## Y₂CdSe₄ in #187, under an applied pressure of 1.5 GPa
revPBE results
enthalpy relative to the P3m1 structure: -52.35 meV/atom